First-principles data

r²SCAN + T-matrix and Boltzmann transport gives a K substitutional on C in 3C-CSi [F-43m] (q = +3, defect density 1×10²⁰ cm⁻³, without phonon-carrier scattering) (remark: this method missed its lab check on dopants that give free carriers; may not be converged in the phonon mesh) a κ_L (300 K, defect mass perturbation only) of 345 W/m-K.

r²SCAN+rVV10 predicts that the etch step *WOCl2 + *Cl → WOCl3(g) (the W is an adatom, and takes Cl from the terrace) on W(110) with 0.9 Cl per nm² on its terrace (1.13 nm² cell) (remark: not checked against measurements; a higher saddle may lie on the way) has an activation barrier of 1.14 eV and a transition-state energy relative to the adsorbed products of 0.16 eV.

PBEsol (partly with r²SCAN force constants) + T-matrix and Boltzmann transport gives an interstitial Mg atom in sapphire (Al2O3) (q = +2, defect density 1×10²⁰ cm⁻³, without phonon-carrier scattering) (remark: the same calculation in r2SCAN missed its lab check on dopants that give free carriers; the defect's scattering is probably a little low) an avg. phonon-defect scattering rate (ΔIFC only, f = 2 THz) of 0.75 ns⁻¹, an avg. phonon-defect scattering rate (ΔIFC only, f = 3 THz) of 3.9 ns⁻¹, an avg. phonon-defect scattering rate (ΔIFC only, f = 4 THz) of 13 ns⁻¹, an avg. phonon-defect scattering rate (ΔIFC only, f = 6 THz) of 110 ns⁻¹, an avg. phonon-defect scattering rate (ΔIFC only, f = 8 THz) of 170 ns⁻¹ and an avg. phonon-defect scattering rate (ΔIFC only, f = 12 THz) of 200 ns⁻¹.

DFT (r2SCAN) gives Cu migration by the vacancy mechanism in TaSi2 [P6222] (on Ta's site, paired with a vacancy of Ta) (remark: this method missed its lab check; an upper bound) a Q at fixed vacancy concentration of 5.29 eV.

ωB97X-D3(BJ) predicts that gaseous TaCl4⁺ (singlet, cation of: tantalum tetrachloride) has a Ta(center)–Cl(ligand) distance of 2.203 Å, a θ_min(Cl–Ta–Cl) of 109 deg and a ∠(Cl–Ta–Cl)_max of 110 deg.

transition-state theory on r²SCAN+rVV10 gives the reaction Mo(CO)6 → Mo(CO)5* + CO at a full inhibitor layer of butyl(dimethylamino)dimethylsilane (bound by SiMe2(nBu)(NMe2) + H* → SiC6H15* + C2H7N; 2.1 per nm²), less one molecule per cell, on a-SiO2 with an OH site density of 4.1 sites/nm² (1.45 nm² supercell, gas pressure 10 Pa) (remark: not checked against measurements; one patch of a glass that a learned potential made; the slab has a lower form; with estimated vibrations) a log10(r_net / s⁻¹) per site at 150 °C, competing reactions neglected of -10.3, a log10(r_net / s⁻¹) per site at 250 °C, competing reactions neglected of -8.4 and a log10(r_net / s⁻¹) per site at 350 °C, competing reactions neglected of -7.0.

r²SCAN+rVV10 with HSE06 band edges gives Si on S's site in 2H-MoS2 [P63/mmc] a (2-/-) level relative to the valence band maximum of 1.14 eV and a (2-/-) level's depth below the conduction band minimum of 0.34 eV.

DFT (r2SCAN) gives monoclinic (P21/c) ZrO2 with Ba on 6.25% of the cation sites and compensating vacancies on 3.12% of the O sites (stress-free, one quasi-random Zr30Ba2O62 cell) a one third of the trace of the static dielectric tensor at fixed strain of 20.9, a lowest principal clamped static permittivity ε^S of 17.4, an intermediate principal static dielectric constant at constant strain of 22.7 and a largest eigenvalue of the static dielectric tensor at fixed strain of 22.7.